DFT results

Mn3CdN in Pm-3m
functional: r2SCAN
remark: not the ground state
E$_{form}$: -0.31 eV per atom

trigonal N$_4$Nb$_2$TaTi in P3m1, trigonal, at the lattice parameters of TaNb$_2$VN$_4$
functional: HSE06
density of electronic states g(E) within roughly 0.2 eV on either side of the Fermi level: 0.218 states/eV per atom

orthorhombic O$_4$SeTe in C222$_1$, orthorhombic
functional: r2SCAN
mean clamped-ion dielectric constant: 4.931
long-wavelength index of refraction (isotropic average): 2.221

tetragonal PdZr in P4/nmm, tetragonal, at the lattice parameters of TaPd
functional: PBEsol+SOC
remark: doubtful
average electron speed at the Fermi level: 3.662 10⁵ m/s